Calculated properties

Calculations on Ni<sub>2</sub>Mn (Immm, orthorhombic) with DFT-r2SCAN yield a calculated energy gap of 0.00 eV.